| Compound | Space group | System | Theory | Remark | Result |
|---|---|---|---|---|---|
| BeCuGaSe₃ | Cc | +1% biaxial strain parallel to (001) | PBE0 | - | calculated smallest direct gap 2.680 eV |
| Hg₅S₈Zn₃ | Pm | in the Zn₃Cd₅S₈ lattice | HSE06 | - | mean NN distance 2.425 Å; mean Hg-site bond distance (CN = 4) 2.544 Å |
| CdHg₃Te₅Zn | R3m | - | HSE06 | - | calculated smallest direct gap 0.387 eV |
| InLa₅Se₄ | I4/m | uniaxial strain ∥ [110]: +1% | r2SCAN | - | average volume per atom 30.1 Å^3/atom |
| Al₂PdPtSc₄ | Pmm2 | in the Y₄PdPtAl₂ lattice | PBEsol | - | DOS within ~0.2 eV of EF 1.095 states/eV per atom |
| Co₂Pb₅ | R3̄m | - | PBEsol | - | frequency of the lowest Γ-point optical mode (negative values denote imaginary frequencies) 55.00 cm⁻¹ |
| ZrRuMnAl | F-43m | +0.8% uniaxial strain along [001] | PBEsol | - | average volume per atom 14.8 Å^3/atom |
| BiC₄Gd₄Sb | P4/mmm | - | MACE-MPA-0 (machine-learned potential) | - | heat of formation 0.24 eV per atom |
| AuGaSe2 | P42/m | - | r2SCAN | - | heat of formation -0.44 eV per atom |
| Cs₃F₆Y | Fm3̄m | - | B1WC | - | calculated band gap 7.63 eV |
| CeMgP₂Pt₂ | P3̄m1 | - | HSE06 | - | average volume per atom 17.6 Å^3/atom |
| La2MnCo3P4 | P-4m2 | on the lattice of La2MnIr3P4 | LDA | - | DOS within ~0.2 eV of EF 0.769 states/eV per atom; spin polarisation of the electronic states near the Fermi level 3.32 %; maximum local spin moment 2.441 Bohr magnetons |
| IrO2 | Pa-3 | +3% biaxial strain in the (001) plane | PBEsol | - | DOS within ~0.4 eV of EF 0.634 states/eV per atom; E_strained − E_unstrained 26.13 meV/atom; avg. in-plane stress (+ = tension) 14.41 GPa |
| S₈TiVZr₂ | P3̄m1 | at 1 GPa | HSE06+D3(BJ) | - | maximum local spin moment 1.243 Bohr magnetons |
| Cu₅Fe | Cmmm | - | HSE06 | - | heat of formation 0.06 eV per atom |
| NaO₆ScSn₂ | R3 | - | HSE06 | - | heat of formation -2.21 eV per atom |
| CaIn₇Ir₂ | I4/mmm | - | r2SCAN | - | DOS within ~0.2 eV of EF 0.518 states/eV per atom; Hill shear modulus 31.13 GPa; VRH Young's modulus 82.26 GPa; C11 129.7 GPa; C12 47.83 GPa; C13 59.58 GPa |
| Mg₄PbS₃Se₂ | I4mm | - | PET-OMAD-S (machine-learned potential) | - | frequency of the lowest Γ-point optical mode (negative values denote imaginary frequencies) 22.21 cm⁻¹ |
| Nb₄Ta₅ | I4/mmm | uniaxial strain ∥ [001]: +3% | v2-sregTM | - | calculated band gap 0.00 eV |
| Hf₂S₇SeZr₂ | P3m1 | - | MACE-MPA-0+D3(BJ) (machine-learned potential) | - | C44 7.30 GPa; VRH Poisson's ratio 0.265 |
| C₄Cl₃CoO₄Si | R3 | - | r2SCAN+D3(BJ) | - | frequency of the lowest Γ-point optical mode (negative values denote imaginary frequencies) 55.00 cm⁻¹ |
| F₆Rb₃Sb | R3 | +2% biaxial strain parallel to (0001) | PBEsol | doubtful | electron effective mass m* 2.29 m_e |
| F₆MgMn | P312 | - | PBEsol | doubtful | hole effective mass mh* harmonically averaged over directions 5.129 m_e |
| CrMnNi₆ | P4/mmm | - | GAM | - | net magnetic moment μ 0.89 μB per atom |